Calculated properties

Ba-Hg-Zn-Ga compound BaHgZn2Ga (Imm2), external pressure of 2 GPa / HISS+SOC / mean atomic volume: 22.8 Å³ per atom